crystal  symmetry  theory  remark  highest optical phonon frequency at Γ [cm^-1]
HfHgSe₂  R3̄m, #166  PET-OMAD-S (machine-learned potential)  without LO-TO splitting  222